Simulation summary

## gaseous Zr(SiMe3)Cl3, name: trichloro(trimethylsilyl)zirconium
binary-encounter-Bethe (BEB) theory on G0W0 levels//ωB97X-D3(BJ) results
remark: not checked against measurements
70 eV total electron ionisation (EI) cross-section: 28.1 Å²
100 eV total electron ionisation (EI) cross-section: 26.8 Å²
200 eV total electron ionisation (EI) cross-section: 20.6 Å²
500 eV total electron ionisation (EI) cross-section: 11.8 Å²
1000 eV total electron ionisation (EI) cross-section: 7.05 Å²

## gaseous InMe2(SiCl3), name: dimethyl(trichlorosilyl)indium
binary-encounter-Bethe (BEB) theory on G0W0 levels//ωB97X-D3(BJ) results
remark: not checked against measurements
70 eV total electron ionisation (EI) cross-section: 24.3 Å²
100 eV total electron ionisation (EI) cross-section: 23.2 Å²
200 eV total electron ionisation (EI) cross-section: 18.1 Å²
500 eV total electron ionisation (EI) cross-section: 10.5 Å²
1000 eV total electron ionisation (EI) cross-section: 6.38 Å²

## gaseous Pt(CO)2(PF3), name: dicarbonyl(trifluorophosphine)platinum
binary-encounter-Bethe (BEB) theory on G0W0 levels//ωB97X-D3(BJ) results
remark: not checked against measurements
70 eV total electron ionisation (EI) cross-section: 17.9 Å²
100 eV total electron ionisation (EI) cross-section: 18.3 Å²
200 eV total electron ionisation (EI) cross-section: 15.7 Å²
500 eV total electron ionisation (EI) cross-section: 9.90 Å²
1000 eV total electron ionisation (EI) cross-section: 6.18 Å²

## gaseous GeH2Br, name: bromogermyl radical
binary-encounter-Bethe (BEB) theory on G0W0 levels//ωB97X-D3(BJ) results
remark: not checked against measurements
70 eV total electron ionisation (EI) cross-section: 8.94 Å²
100 eV total electron ionisation (EI) cross-section: 8.20 Å²
200 eV total electron ionisation (EI) cross-section: 5.97 Å²
500 eV total electron ionisation (EI) cross-section: 3.28 Å²
1000 eV total electron ionisation (EI) cross-section: 1.93 Å²